Compound	Space group	Case	Method	Remark	Result
HfN	P63/mmc	-	AM05	-	density of states within about 0.4 eV of the Fermi energy 0.244 states/eV per atom
TaRu$_{2}$Ge (tantalum ruthenium germanide)	-	(100) thin film, about 8 Å thick (on the ordered crystal's own axes), with Os for the outermost Ru	HSE06	-	WF 4.74 eV
Ga$_{4}$N$_{3}$As	No. 6	neutral Ga-on-As antisite (Ga$_{\mathrm{As}}$), 32-atom cell, from the pure elements	vdW-DF3-opt1	doubtful: it includes the strain energy of another functional's geometry	defect formation enthalpy ΔH$_{f}$ 0.64 eV
MnSb$_{2}$ (manganese diantimonide)	No. 205	-	SevenNet-0 (machine-learned potential)	-	atomic volume 21.3 Å³ per atom
Hf2Co2Zn	-	(010) film, about 10 Å thick (on the ordered crystal's own axes)	HSE06	-	density of states within about 0.2 eV of the Fermi energy 0.437 states/eV per atom
Ga$_{6}$AlP$_{5}$As$_{2}$	No. 8	-	HSE06	-	calculated width of the largest electronic gap close to E$_{F}$ 2.109 eV; calculated occupied-unoccupied gap 2.109 eV
Ti$_{3}$Ga$_{2}$N (titanium gallium nitride)	No. 213	(001) facet, 10.2 Å film	r2SCAN	-	density of states within about 0.2 eV of the Fermi energy 0.669 states/eV per atom
RuPt2CuAl8	P422	Co substituting for Pt (next to 8 Al and 2 Cu), 1 in 8	GAM	doubtful: the cells may differ in a second way, such as a distortion that only some of them made, so their differences needn't come from the stated change	density of states within about 0.4 eV of the Fermi energy 0.402 states/eV per atom